orthorhombic AgTlTe (space group Cmcm)
functional: vdW-DF3-opt2
remark: doubtful: it includes the strain energy of another functional's geometry
ΔE (vs. Pnma phase): 13.69 meV/atom